First-principles data

GeSi₂ [I4̄m2], -2% uniaxial strain along [001] by PET-OMAD-S (machine-learned potential) (remark: without LO-TO splitting) → highest phonon wavenumber at q = 0 (without LO–TO splitting) 480 1/cm
delafossite CuInO₂ [R3̄m], +0.75% biaxial strain in the (11-20) plane by HSEsol → calculated Eg (direct) 2.481 eV
La₃O₆Sc [P3m1], on the lattice of La3YO6 by DFT-PBE (remark: doubtful) → hole effective mass mh* harmonically averaged over directions 4.259 m_0
Ag₂As₂HgMgS₆ [P1], +1.5% uniaxial strain along [100], other dimensions held by DFT (r2SCAN) (remark: doubtful) → hole effective mass mh* harmonically averaged over directions 1.199 m_0
HgTe₂Zn [R3m] by PET-OMat-S (machine-learned potential) → total energy with respect to the Pm structure -166.2 meV atom⁻¹
Mo₃S₈W [Pmm2], -1.2% biaxial strain in the (010) plane by PBE+D3(BJ) → cell volume per atom 17.0 A^3/atom
TiPt3SSe7 [Pm], +2.4% uniaxial strain along [010], other dimensions held by r²SCAN+D3(BJ) → mean NN distance 2.473 Å, minimum first-shell distance around Ti 2.325 Å, longest Ti–neighbour distance in the first coordination sphere 2.726 Å
α-B₂Mo [P6/mmm], +1.5% shear strain between [0001] and [11-20] by MACE-MPA-0 (machine-learned potential) → strain energy Es 0.661 meV atom⁻¹, shear stress component 1.627 GPa
MgO₅Zr₂ [Cmcm], -1.5% biaxial strain in the (001) plane by HSE06@PBE → calculated band gap Eg 6.50 eV
CaF₄Sr [P4/mmm] by GW (G₀W₀@PBE) → calculated band gap Eg 10.05 eV
Hf3Zr3O2 [C2], -1% biaxial strain in the (001) plane by DFT-PBEsol → cell volume per atom 16.8 A^3/atom
MoPtTi₂ [Fm3̄m] by DFT (r2SCAN) → D(E) averaged from about 0.2 eV below to about 0.2 eV above EF 0.306 states/eV per atom, average electron speed at the Fermi level 3.529 10⁵ m/s
4H-Ge, +1.8% shear strain between [1-100] and [11-20] by GFN1-xTB (tight binding) → minimum optical phonon frequency ω_min at the Γ point (imaginary modes negative) 41.13 1/cm
YZn [Pm3̄m], on the lattice of YCu by WC → D(E) averaged from about 0.2 eV below to about 0.2 eV above EF 1.166 states/eV per atom, average electron speed at the Fermi level 2.725 10⁵ m/s
Ga2Al3SbAs4 [I-4m2] by GFN1-xTB (tight binding) → cell volume per atom 23.4 A^3/atom
Ga₃Zn₅ [R3̄m] by PET-OMAD-S (machine-learned potential) → incompressibility 72 GPa